Simulation summary

compound; space group; method; color coordinate L*; CIELAB a*; CIELAB b* (+ yellow, − blue); C* value in CIELAB color space
Ca2MgCu4Ga3; P-4m2; r²SCAN; 89; -5; 9; 11
Ag4BiSb3Sr2; #115; r²SCAN+rVV10; 68; 0.00; -7; 7
PdRh5Sn3; #193; r²SCAN; 78; 2; 7; 8
YHfCu4; P4/mmm; r²SCAN; 76; 2; 5; 5
SiSnV6; #200; r²SCAN; 80; 3; 1; 3
CaNbN2; R-3m; r²SCAN; 60; -9; -9; 13
AlOs2Sc3; #123; r²SCAN; 74; 1; -1; 1
Ba2Pd4Sn3; #64; r²SCAN; 73; 6; 5; 8